Calculated properties

low-density a-InGaZnO₄ model with ρ = 5.24 g·cm⁻³, nearest metal to an H on metal at an O vacancy holding two H (charge 0) by HSE06 on r2SCAN geometries (remark: such values missed their lab check; a learned potential made the glass; most sites include a lasting rearrangement of the glass) -> size of the quadrupole coupling C_Q of ⁶⁷Zn (mean over 5 sites where that is Zn) 27.3 MHz, size of the quadrupole coupling C_Q of ⁶⁷Zn (lowest of 5 sites where that is Zn) 16.5 MHz, size of the quadrupole coupling C_Q of ⁶⁷Zn (highest of 5 sites where that is Zn) 35.0 MHz, scatter (1σ) of the size of the quadrupole coupling C_Q of ⁶⁷Zn (over 5 sites where that is Zn) 7.4 MHz
a-Si₃N₄ with 4.3 NH₂/nm² and 4.3 NH/nm², reaction N-H* + HfCp(NMe2)3 → N-Hf(C5H5)(NMe2)2* + HNMe2 (HfCp(NMe2)3 = (cyclopentadienyl)tris(dimethylamido)hafnium) at a full inhibitor layer of butanoic acid (bound by nPrCOOH + NH2* → C4H7O2* + NH3; 4.3 per nm²), 1.16 nm² supercell by r2SCAN+rVV10 (remark: not checked against measurements; from a constrained structure, not a true saddle; its edge-sharing tetrahedra may be unusually reactive; one patch of a glass that a learned potential made; the slab has a lower form) -> transition-state energy (relative to the separated reactants) 4.67 eV, activation barrier (from the adsorbed state) 5.56 eV, shift of the transition-state energy by the inhibitor (inhibited less uninhibited surface, each at its best site) 5.15 eV
amorphous SiO2 with 4.1 OH per nm², reaction Ru(tmm)(CO)3 → Ru(tmm)(CO)2* + CO (Ru(tmm)(CO)3 = tricarbonyl(trimethylenemethane)ruthenium) at a full inhibitor layer of 2,2,6,6-tetramethyl-3,5-heptanedione (enol) (bound by Hthd + OH* → C11H19O2* + H2O; 1.4 per nm²), 1.45 nm² cell, gas at 10 Pa by transition-state theory on ωB97M-V//r2SCAN+rVV10 (remark: not checked against measurements; an unconfirmed saddle; one patch of a glass that a learned potential made; the reference layer relaxed to a lower form; the slab has a lower form; with estimated vibrations) -> Arrhenius activation energy of the reaction from the adsorbed state (250 °C) 1.83 eV, log10 of the rate constant of the reaction from the adsorbed state in s⁻¹ (250 °C) -5.7, log10 of the reverse rate constant in s⁻¹ (250 °C) 7.2, log10 of the reaction probability per collision (250 °C) -18.6
step in which adsorbed RuOF₄ and adsorbed Zn react to give adsorbed RuOF₃ and adsorbed ZnF on Ru(0001) by rev-vdW-DF2 (remark: this method puts whole depositions too far uphill) -> reaction energy (each species adsorbed separately) -0.53 eV
CrSi2-type TaGe₂, at the r2SCAN equilibrium geometry by LAK -> mean Fermi velocity 5.37 ×10⁵ m/s
anatase-type TiO₂–SnO₂ superlattice with (001) stacking, 1 and 1 cation planes in turn, stress-free, space group I-4m2, the ideal anatase cell's axes a ≤ b, single domain at 0 K and fixed strain by r2SCAN+rVV10 with PBEsol's Born charges and ε∞ (remark: this method missed its lab check) -> mean static permittivity 48.0, static permittivity normal to the layers 13.6, static permittivity along a 65.3, static permittivity along b 65.3, static permittivity along c 13.6
diamond cubic Si, interstitial zinc (Znᵢ), charge +1, spin 1/2, about Td symmetry, nucleus: Si with 4 Si at 2.36 to 2.42 Å and 1 Zn at 2.76 Å, 2.76 Å from the atom with the most spin, mean of 6 alike by PBEsol on HSE06 geometries (remark: probably depends on the cell's size; the isotropic part lacks core polarization) -> isotropic ²⁹Si hyperfine coupling a -25.0 MHz, axial ²⁹Si hyperfine coupling b (A∥ = a + 2b) -0.66 MHz
monoclinic HfO₂ in #14, zirconium–hydrogen complex (Zr_Hf–Hᵢ), total magnetization (μB): 1 for q = 0, 0 for q = -1, metastable minimum for q = 0 by HISS (remark: one charge is never the lowest (negative U); one vibration describes it poorly; such values missed their lab check) -> Huang Rhys factor (charge 0, from the geometry of charge -1) 48, effective phonon energy (charge 0, along the 0/-1 configuration coordinate) 35 meV, Huang Rhys factor (charge -1, from the geometry of charge 0) 44, effective phonon energy (charge -1, along the 0/-1 configuration coordinate) 47 meV, emission width at 0 K (electron capture at charge 0) 0.64 eV